DFT results

## CaIrGa5 (space group P4/mmm)
r²SCAN results
reflectance at 450 nm: 55 %
reflectance at 550 nm: 62 %
reflectance at 633 nm: 65 %
reflectance at 650 nm: 65 %